Simulation summary

Mn3Fe3BP2 [P-62m, no. 189], elements: metals | r2SCAN | minimum site-exchange energy of two unlike atoms 0.53 eV
Ce6UO12 [R-3, no. 148], elements: metals | r2SCAN | minimum site-exchange energy of two unlike atoms 0.75 eV